First-principles data

Compound & Space group & Case & Theory & Volume [Å³/atom] \\
\hline
AgNiAsCl & R3m & (0001) in-plane biaxial strain of +1.5% & PET-MAD-S 1.6 (machine-learned potential) & 19 \\
ordered In₀.₅GaAl₀.₅O₃ & R3 & (0001) in-plane biaxial strain of -1.5% & MACE-MPA-0+D3(BJ) (machine-learned potential) & 10 \\
LaFeCrO4 & R3m & - & PBE & 14 \\
ordered SrHf₀.₅Ti₀.₅O₃ & P4/mmm & at a pressure of 15 GPa & PBE & 12 \\
FeSeS & Pmn2₁ & (100) in-plane biaxial strain of +2.4% & PBE+rVV10L & 15 \\
YSc & P-6m2 & +0.75% uniaxial strain along [0001] & PET-MAD-S 1.6 (machine-learned potential) & 29 \\
Ge2In2STe4 & Cm & - & MACE-MPA-0 (machine-learned potential) & 31 \\
ordered TiS₀.₅Se₁.₅ & P3m1 & - & PBE+D3(BJ) & 20 \\